First-principles data

| formula | space group | theory | result |
|---|---|---|---|
| Sr₃Rh₇Sn₂ | #166 | r2SCAN | shortest Rh–Sn distance 2.64 Å; Rh–Rh nearest-neighbor distance 2.66 Å; shortest Sr–Rh distance 3.19 Å; shortest Sr–Sn distance 3.29 Å |
| ScZrGe | #139 | r2SCAN | shortest Zr–Ge distance 2.79 Å; Sc–Sc nearest-neighbor distance 2.82 Å |
| La₆FeCoSn₂ | #107 | r2SCAN | shortest La–Fe distance 2.33 Å; shortest La–Co distance 2.61 Å; shortest La–Sn distance 3.71 Å |
| Cu₂PdF₆ | #15 | r2SCAN | shortest Cu–F distance 1.87 Å; shortest Pd–F distance 1.99 Å |
| AcRh₂O₆ | #162 | r2SCAN | shortest Rh–O distance 1.97 Å; shortest Ac–O distance 2.51 Å |
| Ba₂Ag₄In₃Ga | #115 | r2SCAN | shortest Ag–Ga distance 2.79 Å; shortest Ag–In distance 2.79 Å; shortest Ba–In distance 3.68 Å |
| Y₆Pt₂C | #14 | r2SCAN | shortest Y–C distance 2.44 Å; shortest Y–Pt distance 2.83 Å |
| Nb₇Au | #123 | r2SCAN | Nb–Nb nearest-neighbor distance 2.81 Å; shortest Nb–Au distance 2.90 Å |
| C16H14N2O6S2 | P21/c | r2SCAN+rVV10 | shortest H–N distance 1.02 Å; shortest C–H distance 1.08 Å; shortest C–O distance 1.22 Å; C–C nearest-neighbor distance 1.33 Å; shortest O–S distance 1.43 Å |
| Y₅PtAg₂ | #55 | r2SCAN | shortest Y–Pt distance 2.72 Å; shortest Y–Ag distance 2.93 Å |
| BaCeV₂O₈ | #164 | r2SCAN | shortest V–O distance 1.64 Å; shortest Ce–O distance 2.23 Å; shortest Ba–O distance 2.83 Å |
| BaMgPt₂Zn | #119 | r2SCAN | shortest Mg–Pt distance 2.65 Å; shortest Pt–Zn distance 2.65 Å; shortest Ba–Pt distance 3.34 Å |